DFT results

Calculations on orthorhombic Ca₂Au₆GeSi (Pmmn, No. 59) with DFT-r2SCAN yield a Fermi-level density of states g(EF) in the presence of SOC of 0.30 per eV per atom.

With DFT-r2SCAN, we obtain for tetragonal thulium nickel borocarbide (I4/mmm, No. 139) (remark: metallic, and in good metals electrons carry most of the heat) a ratio of bulk to shear moduli (K/G) of 2.42, a longitudinal sound velocity vL of 6.10 km/s, a transverse wave speed cT of 3.14 km/s, a Debye-averaged speed of sound of 3.52 km/s, a Debye characteristic temperature of 479 K and a minimal lattice thermal conductivity (k_min) of 1.4 W m-1 K-1. In the lab, TmNi2B2C (phase not stated) shows a Debye temperature of 320 K (1.5 to 400 K, calorimetric, specific heat).

Calculations on orthorhombic Pd₆ZnAl (Cmmm, No. 65) with DFT-r2SCAN yield a CIELAB lightness of 82, a color coordinate a* of -4, a color parameter b* of 2 and a colour coordinate C* (CIELAB) of 4.

Calculations on Sr5Ca3Mn4Fe4O24 (Cm) with r²SCAN+U yield a mean atoms-in-molecules (AIM) charge on Sr of 1.62 e, a mean atoms-in-molecules (AIM) charge on Ca of 1.63 e, a mean atoms-in-molecules (AIM) charge on Mn of 2.00 e, a mean atoms-in-molecules (AIM) charge on Fe of 1.97 e and a mean atoms-in-molecules (AIM) charge on O of -1.20 e.

Calculations on hexagonal Ti₃FePd₂Al₃ (P6̄2m, No. 189) with DFT-r2SCAN yield a d(log moment)/d(log volume) of 3.42 and a bulk modulus B of 139 GPa.

With DFT-r2SCAN, we obtain for monoclinic Ba₃GaSn₃ (C2/m, No. 12) a ρλ figure of merit along the worst transport axis of 206 ×10⁻¹⁶ Ω m².

With DFT-r2SCAN, we obtain for tetragonal La₂TaRh₃Ge₄ (P4̄m2, No. 115) an absorptive part of the interband relative permittivity at 0.5 eV of 46, an absorptive part of the interband relative permittivity at 0.75 eV of 33, an absorptive part of the interband relative permittivity at 1 eV of 27, an absorptive part of the interband relative permittivity at 1.25 eV of 28, an absorptive part of the interband relative permittivity at 1.5 eV of 25 and an absorptive part of the interband relative permittivity at 2 eV of 15.

With DFT-r2SCAN, we obtain for Ca2PdPt4Sb3 (P-4m2) a palladium 4d occupation number per atom of 9.4, an occupied Pd 4d band center relative to the Fermi level of -2.46 eV, a platinum 5d occupation number per atom of 9.2, an occupied Pt 5d band center relative to the Fermi level of -3.55 eV, an antimony 5s occupation number per atom of 1.6 and an occupied Sb 5s band center relative to the Fermi level of -10.34 eV.

Calculations on cubic FeCo₂Ir (Fm3̄m, No. 225) with DFT-r2SCAN yield an optical reflectivity R at 450 nm of 56 %, an optical reflectivity R at 550 nm of 57 %, an optical reflectivity R at 633 nm of 58 % and an optical reflectivity R at 650 nm of 58 %.

With r²SCAN+rVV10, we obtain for BaSrMgSb2 (Cmc21) a mean atoms-in-molecules (AIM) charge on Ba of 1.34 e, a mean atoms-in-molecules (AIM) charge on Sr of 1.37 e, a mean atoms-in-molecules (AIM) charge on Mg of 1.50 e and a mean atoms-in-molecules (AIM) charge on Sb of -2.10 e.

With DFT-r2SCAN, we obtain for tetragonal DyTiGe (P4/nmm, No. 129) an absorptive part of the interband relative permittivity at 0.5 eV of 16, an absorptive part of the interband relative permittivity at 0.75 eV of 16, an absorptive part of the interband relative permittivity at 1 eV of 16, an absorptive part of the interband relative permittivity at 1.25 eV of 22, an absorptive part of the interband relative permittivity at 1.5 eV of 18 and an absorptive part of the interband relative permittivity at 2 eV of 19.

Calculations on trigonal TlCaBiCl₆ (P3̄1c, No. 163) with r²SCAN+rVV10 yield a shortest Bi–Cl distance of 2.72 Å, a shortest Ca–Cl distance of 2.73 Å and a shortest Tl–Cl distance of 3.16 Å.

With DFT-r2SCAN, we obtain for tetragonal Zr₂Pd₉Ag (P4/mmm, No. 123) a ΔEf of -0.61 eV atom⁻¹.

Calculations on orthorhombic YRuP (Pnma, No. 62) with DFT-r2SCAN yield a ρλ figure of merit along the worst transport axis of 42.0 ×10⁻¹⁶ Ω m².

Calculations on GaPO4·H2O (C2/c) with DFT-r2SCAN yield a ΔE_hull of 0.0 meV/atom, a cohesive energy of the solid of 4.69 eV atom⁻¹ and a mass density of 3.63 g/cm^3.

Calculations on trigonal Ba₃CeAl₂O₈ (P3̄m1, No. 164) with DFT-r2SCAN yield a mean atomic volume of 16.2 Å³ per atom.